GaInZnSe3Te (No. 1), In_i× defect, 35-atom supercell, elemental reference states by PBEsol → defect formation energy 2.02 eV
Mg2Pb2SnS5 (R3m), neutral Pb vacancy (site 1 of 2), 30-atom cell, from the pure elements by SOGGA (remark: doubtful: it includes the strain energy of another functional's geometry) → defect formation energy 1.37 eV
Ba2GaBi5 (I4mm), neutral Ba vacancy, 32-atom cell, from the pure elements by PET-OMAD-S (machine-learned potential) → defect formation energy 2.64 eV
SnGe6 (No. 166), V_Ge× defect (site 1 of 6), germanium-rich, 42 atoms/cell by PBEsol → defect formation energy 0.98 eV
ordered Sn0.3125Ge0.125Si0.5625 (No. 1), V_Si× defect (site 6 of 9), 32-atom supercell, elemental reference states by r²SCAN (remark: doubtful) → defect formation energy 1.81 eV
Ta4Cr3 (P6/mmm), neutral Cr vacancy, 28-atom cell, Cr-rich by WC (remark: doubtful: it includes the strain energy of another functional's geometry) → defect formation energy 3.75 eV
La4Sr3O9 (No. 146), V_O× defect (site 2 of 3), 32-atom supercell, elemental reference states by r²SCAN → defect formation energy 6.18 eV
Al2CuMo (No. 65), Al_Mo× defect, 32-atom supercell, elemental reference states by PET-MAD-S 1.6 (machine-learned potential) → defect formation energy 0.46 eV
Cd3Pb4S7 (No. 8), Cd_Pb× defect (site 3 of 4), 42-atom supercell, elemental reference states by PET-MAD-S 1.6 (machine-learned potential) → defect formation energy -0.01 eV
Al4Ti2Y (No. 139), N_i× defect, 28-atom supercell, elemental reference states by r2SCAN+rVV10 → defect formation energy -2.06 eV
SnGa3Zn4La2 (No. 115), V_Zn× defect (site 3 of 3), 30-atom supercell, elemental reference states by LDA (remark: doubtful: it includes the strain energy of another functional's geometry) → defect formation energy 0.67 eV
BiCsO2 (No. 15), V_Bi× defect, 32-atom supercell, elemental reference states by PBEsol → defect formation energy 4.10 eV